Simulation summary

formula; system; functional; remark; result
α-cristobalite SiO2(101) with 4.9 Si-H per nm²; etch step (*O)3SiH + HF(g) + H2O(g) → (*O)3SiF + H2(g) + H2O(g) (HF replacing H, with H2O as the proton's relay), periodic slab with a lateral area of 1.63 nm²; r2SCAN+rVV10; not checked against measurements; "combined adsorption energy E_ads of both molecules in the pre-reaction complex (negative if favourable) -0.84 eV; ΔE (separated reactants → separated products) -1.50 eV; reaction energy from separated reactants to adsorbed products -1.73 eV; E_des (both gaseous products together) 0.23 eV"
a-Si2N2O with coverages of 1.7 nm⁻² for NH2, 3.4 nm⁻² for OH and 3.4 nm⁻² for NH; etch step (*N)(*O)2Si(NH2) + HF(g) + H2O(g) → (*N)(*O)2SiF + H2O(g) + NH3(g) (HF replacing NH2, with H2O as the proton's relay), at the Si atom initially bonded to two O (1.63, 1.64 Å) and two N (1.71, 1.72 Å), 1.71 Å bond cleaved, 1.18 nm² surface cell; rev-vdW-DF2//r2SCAN+rVV10; "not checked against measurements; one patch of a glass that a learned potential made; one site of one small amorphous model; the surface is metastable, as it has a lower form"; combined adsorption energy E_ads of both molecules in the pre-reaction complex (negative if favourable) -1.38 eV
H-terminated Ge(100)-(2×1) (one H per dimer atom); etch step (*Ge)2(*GeH)GeF + HF(g) + NH3(g) → (*Ge)2GeF2 + *GeH2 + NH3(g) (HF breaking the Ge-Ge dimer bond, with NH3 as the proton's relay), periodic slab with a lateral area of 1.28 nm²; r2SCAN+rVV10; not checked against measurements; "combined adsorption energy E_ads of both molecules in the pre-reaction complex (negative if favourable) -1.13 eV; ΔE (separated reactants → separated products) -0.66 eV; reaction energy from separated reactants to adsorbed products -0.95 eV; desorption energy E_des of the volatile product 0.28 eV"
β-Si3N4(0001) with 6.0 NH2 and 6.0 NH per nm²; "reaction N-Hf(NEtMe)3* + NH3 + NH3 → N-Hf(NH2)(NEtMe)2* + HNEtMe + NH3 (co-reactant's ligand exchange; following N-H* + Hf(NEtMe)4 → N-Hf(NEtMe)3* + HNEtMe; the grafted Hf is bonded to one NH and one NH2 of the surface), 1.50 nm² cell"; HSE06-D3(BJ)//r2SCAN+rVV10; not checked against measurements; "ΔE_coads, both molecules before reaction, negative means bound -0.89 eV; ΔE_rxn from the separated reactants to the separated products 0.23 eV; reaction energy at the most stable site found, from separated reactants to separated products -0.13 eV; reaction energy from separated reactants to adsorbed products, before desorption -0.46 eV; E_des (both gaseous products together) 0.69 eV"
Si(100)-(2×1):H with one H on each dimer atom; etch step (*Si)2(*SiH)SiF + HF(g) + HF(g) → (*Si)2SiF2 + *SiH2 + HF(g) (HF breaking the Si-Si dimer bond, with a second HF as the proton's relay), lateral cell area of 1.18 nm²; ωB97M-V//r2SCAN+rVV10; not checked against measurements; "combined adsorption energy of the two reactant molecules before reaction (negative = exothermic) -0.67 eV; reaction energy from the separated reactants to the separated products, at the best site found -1.64 eV"
GaN(0001), with three Cl for every four top Ga atoms; etch step *GaCl2 + *N + HF(g) + HF(g) → *GaCl2-F + *N-H + HF(g) (HF splitting its H-F bond over GaCl2 and N, with a second HF as the proton's relay), lateral cell area of 1.05 nm²; r2SCAN+rVV10; "not checked against measurements; the polar slab has an unscreened field"; combined adsorption energy of the two reactant molecules before reaction (negative = exothermic) -1.21 eV
Si0.5Ge0.5(100)-(2×1), with one H on each dimer atom; "etch step (*Ge)2GeF2 + HF(g) + H2O(g) → (*Ge)GeF3 + *GeH + H2O(g) (HF breaking the Ge-Ge back bond, with H2O as the proton's relay; once the site has reacted with 1 HF), 1.22 nm² cell"; r2SCAN+rVV10; "not checked against measurements; one random arrangement of the alloy"; "combined adsorption energy of the two reactant molecules before reaction (negative = exothermic) -1.06 eV; ΔE_rxn (separated reactants → separated products) -0.13 eV; reaction energy from the separated reactants to the adsorbed products, before desorption -0.52 eV; ΔE_des of the gaseous product 0.39 eV"
fluorinated monoclinic ZrO2(-111), with 18.0 F per nm²; etch step *ZrF5 + *O + HF(g) + HF(g) → *ZrF5-F + *O-H + HF(g) (HF splitting its H-F bond over ZrF5 and O, with a second HF as the proton's relay), periodic slab with a lateral area of 1.33 nm²; r2SCAN+rVV10; "not checked against measurements; the surface is metastable, as it has a lower form"; combined adsorption energy E_ads of both molecules in the pre-reaction complex (negative if favourable) -1.59 eV
amorphous InGaZnO4 with an OH coverage of 6.9 nm⁻²; etch step *In + *OH + HF(g) + HF(g) → *In-F + HF(g) + H2O(g) (HF turning OH into H2O, with a second HF as the proton's relay, with its F going to In), lateral cell area of 1.16 nm²; rev-vdW-DF2//r2SCAN+rVV10; "not checked against measurements; one patch of a glass that a learned potential made; the surface is metastable, as it has a lower form"; "combined adsorption energy of the two reactant molecules before reaction (negative = exothermic) -1.52 eV; ΔE_rxn (separated reactants → separated products) -0.46 eV; reaction energy from the separated reactants to the adsorbed products, before desorption -1.75 eV; combined desorption energy of the two gas-phase products 1.29 eV"
hydroxylated tetragonal SrTiO3(001), SrO-ended, with 3.3 OH that bridge two Sr and 3.3 lattice OH per nm²; etch step *Sr + *OH + HF(g) + H2O(g) → *Sr-F + H2O(g) + H2O(g) (HF turning OH into H2O, with H2O as the proton's relay, with its F going to Sr), lateral cell area of 1.21 nm²; HSE06-D3(BJ)//r2SCAN+rVV10; "not checked against measurements; the surface is metastable, as it has a lower form"; "combined adsorption energy of the two reactant molecules before reaction (negative = exothermic) -1.54 eV; ΔE_rxn (separated reactants → separated products) -0.75 eV; reaction energy from the separated reactants to the adsorbed products, before desorption -2.32 eV; combined desorption energy of the two gas-phase products 1.57 eV"
amorphous HfO2 with an OH coverage of 6.7 nm⁻²; etch step *Hf + *OH + HF(g) + H2O(g) → *Hf-F + H2O(g) + H2O(g) (HF turning OH into H2O, with H2O as the proton's relay), lateral cell area of 1.19 nm²; RPBE//r2SCAN+rVV10; "not checked against measurements; one patch of a glass that a learned potential made"; "combined adsorption energy of the two reactant molecules before reaction (negative = exothermic) -0.75 eV; ΔE_rxn (separated reactants → separated products) -0.64 eV; reaction energy from the separated reactants to the separated products, at the best site found -0.80 eV; reaction energy from the separated reactants to the adsorbed products, before desorption -0.71 eV"